Simulation summary

formula	space group	system	theory	remark	formation energy [eV]
In	Fm-3m	neutral H interstitial, 27-atom cell, from the pure elements	DFT (PBEsol)	doubtful: it includes the strain energy of another functional's geometry	0.51
h-BN-type MgO	-	V_O^{×} defect, Mg-rich limit, 32-atom supercell	PET-OMat-S (machine-learned potential)	-	1.22
Ni1 Se1 Te1	P3m1	V_Se^{×} defect, relative to the pure elements, supercell of 27 atoms	optB88-vdW	doubtful: it includes the strain energy of another functional's geometry	1.13
Ge1 N4 Si2	Pm	V_N^{×} defect (site 5 of 8), relative to the pure elements, supercell of 28 atoms	MACE-MPA-0 (machine-learned potential)	-	4.73
Si4 Ta1 W1	C2/m	V_W^{×} defect, relative to the pure elements, supercell of 36 atoms	MACE-MPA-0 (machine-learned potential)	-	2.94
S1 Se1 Te2 Zn4	P-42m	S_i^{×} defect, relative to the pure elements, supercell of 32 atoms	r²SCAN+rVV10	doubtful: it includes the strain energy of another functional's geometry	0.76
Ge7C	P-43m	neutral C vacancy, 32-atom cell, C-rich	RPBE	doubtful: it includes the strain energy of another functional's geometry	-0.65
Mg1 Ni1 O2	C2/m	V_O^{×} defect (next to 2 Mg and 4 Ni), relative to the pure elements, supercell of 24 atoms	r²SCAN+rVV10	doubtful: it includes the strain energy of another functional's geometry	5.11